Calculated properties

Formula & Theory & Remark & ΦBn [eV] & ΦBp [eV] \\
\hline
Ti/InAlAs2(110) interface & r2SCAN with HSE06 band edges & this method failed a lab check: a barrier's change between two contacts on one III–V crystal; this method failed a lab check: a barrier's change between two nitrides or other such compounds on Si or Ge & 0.346 & 1.01 \\
cubic TiN(100)/monoclinic Zn2V2O7(021) Schottky contact & r2SCAN+rVV10 with HSE06 band edges & this method failed a lab check: a barrier's change between two metals on one substrate & 0.264 & 3.19 \\
HfTe2/arsenene monolayer & r2SCAN+rVV10 with HSE06 band edges & this method failed a lab check: a barrier's change between two contacts, against spectra & 1.25 & 0.851 \\
hexagonal Zr(10-11)/cubic CdS(110) Schottky contact & r2SCAN+rVV10 with HSE06 band edges & this method failed a lab check: a barrier's change between two metals on one substrate & -0.0428 & 2.15 \\
Pm-3m SrTl(110) on F-43m BP(110) & r2SCAN+rVV10 with HSE06 band edges & this method failed a lab check: a barrier's change between two metals on one substrate & 1.11 & 0.840 \\
Im-3m Cr(100) on F-43m AlP(110) & r2SCAN+rVV10 with HSE06 band edges & this method failed a lab check: a barrier's change between two metals on one substrate & 0.783 & 1.48 \\
cubic TmMg(100)/α-BaCu2S2(100) Schottky contact & r2SCAN+rVV10 with HSE06 band edges & this method failed a lab check: a barrier's change between two metals on one substrate; 4f levels left out & 0.612 & 1.42 \\
C49 ZrSi2(010)/cubic Li3Sb(100) Schottky contact & r2SCAN+rVV10 with HSE06 band edges & this method failed a lab check: a barrier's change between two metals on one substrate & 0.697 & 0.331 \\